With DFT (r2SCAN), we obtain for ZrV5O3 (space group P31m) (on the lattice of ZrAg5O3) a lowest optical phonon at the zone centre (negative if imaginary) of 85.92 cm⁻¹.
With DFT (r2SCAN), we obtain for Ni6Ga4AlSn (space group I4/mmm, No. 139) a lowest optical phonon at the zone centre (negative if imaginary) of 61.09 cm⁻¹.
With PET-OMat-S (machine-learned potential), we obtain for Ba4CaTe5 (space group I4/mmm, No. 139) a lowest optical phonon at the zone centre (negative if imaginary) of 25.54 cm⁻¹.
Calculations on AgAu (space group Pmma, No. 51) (constrained to the PdAu lattice) with PET-OMAD-S (machine-learned potential) yield a lowest optical phonon at the zone centre (negative if imaginary) of 64.22 cm⁻¹.
With DFT (PBEsol), we obtain for YInGe2O7 (space group C2, No. 5) ((001) in-plane biaxial strain of +2%, no out-of-plane cell relaxation) a lowest optical phonon at the zone centre (negative if imaginary) of 95.13 cm⁻¹, a mean electronic relative permittivity of 3.813 and a long-wavelength refractive index (mean over directions) of 1.953.
Calculations on BaSn2S3 (space group I4/mmm, No. 139) with PET-OMAD-S (machine-learned potential) yield a lowest optical phonon at the zone centre (negative if imaginary) of -96.20 cm⁻¹.
With DFT (r2SCAN), we obtain for Pb5SnS5Se (space group P3m1, No. 156) ((0001) in-plane biaxial strain of +1.2%) a lowest optical phonon at the zone centre (negative if imaginary) of -46.90 cm⁻¹.
With PET-OMat-S (machine-learned potential), we obtain for InGa2AlAs4 (space group Amm2, No. 38) (uniaxially strained by -2% along [100]) a lowest optical phonon at the zone centre (negative if imaginary) of 37.61 cm⁻¹.
Calculations on TiIr (space group Cmmm) (+0.75% biaxial strain in the (001) plane) with DFT (PBEsol) yield a lowest optical phonon at the zone centre (negative if imaginary) of 98.97 cm⁻¹.
With hybrid DFT (HSE06), we obtain for NaLiTa2S4 (space group P-3m1, No. 164) ((0001) in-plane biaxial strain of -1%) a lowest optical phonon at the zone centre (negative if imaginary) of 45.24 cm⁻¹.
Calculations on Ga6Se5S (space group P3m1, No. 156) (+2.4% uniaxial deformation along [1-100], cell otherwise fixed) with r2SCAN+D3(BJ) yield a lowest optical phonon at the zone centre (negative if imaginary) of 14.87 cm⁻¹.
With DFT (PBEsol), we obtain for RbKSe5 (space group Cm, No. 8) a lowest optical phonon at the zone centre (negative if imaginary) of 49.55 cm⁻¹.
With PET-OMat-S (machine-learned potential), we obtain for PbSiS2Se2 (space group C2) a lowest optical phonon at the zone centre (negative if imaginary) of 40.06 cm⁻¹, a mean lattice thermal conductivity at 300 K of 1.207 W/(m K) and a mean lattice thermal conductivity at 300 K with a single isotope of each element of 1.214 W/(m K).
With hybrid DFT (HSE06), we obtain for ZnHgSe2 (space group P3m1, No. 156) a lowest optical phonon at the zone centre (negative if imaginary) of 21.62 cm⁻¹.
Calculations on CaPt3ZnAl (space group P2/m) with vdW-DF yield a lowest optical phonon at the zone centre (negative if imaginary) of 50.76 cm⁻¹.
With PET-OMat-S (machine-learned potential), we obtain for Y2Zr2GeSi (space group P4mm) a lowest optical phonon at the zone centre (negative if imaginary) of 104.8 cm⁻¹.
Calculations on Al2PSb (space group R3m, No. 160) with DFT (PBEsol) yield a lowest optical phonon at the zone centre (negative if imaginary) of 41.38 cm⁻¹.
Calculations on MnAgGa (space group P63/mmc) with DFT (PBEsol) yield a lowest optical phonon at the zone centre (negative if imaginary) of 41.10 cm⁻¹.
With PET-OMAD-S (machine-learned potential), we obtain for Cd5ZnSSe5 (space group R3) (+1% biaxial strain in the (0001) plane) a lowest optical phonon at the zone centre (negative if imaginary) of 36.16 cm⁻¹.
Calculations on Sc2Ru3Al (space group Cmmm, No. 65) with HSE12s yield a lowest optical phonon at the zone centre (negative if imaginary) of 124.5 cm⁻¹.
With DFT (PBEsol), we obtain for Rb3HCl2 (space group P-3m1) a lowest optical phonon at the zone centre (negative if imaginary) of 46.34 cm⁻¹, a mean electronic relative permittivity of 2.535, a long-wavelength refractive index (mean over directions) of 1.592 and a birefringence (extraordinary less ordinary index) of 0.000.
Calculations on Ta2Fe2Ir3Rh (space group Fmmm) with hybrid DFT (HSE06) yield a lowest optical phonon at the zone centre (negative if imaginary) of 38.39 cm⁻¹.
Calculations on YNi2In (space group P63/mmc) with DFT (PBEsol) yield a lowest optical phonon at the zone centre (negative if imaginary) of 83.71 cm⁻¹, a resistivity from phonons at 300 K (in the basal plane) of 18.45 μΩ cm, a resistivity from phonons at 300 K (along c) of 28.08 μΩ cm, an electron-phonon coupling constant λ of 0.369 and an electrons' mean free path at 300 K of 5.697 nm.
With DFT (PBEsol), we obtain for VAg3 (space group Pm-3m, No. 221) (constrained to the VPd3 lattice) a lowest optical phonon at the zone centre (negative if imaginary) of 158.2 cm⁻¹.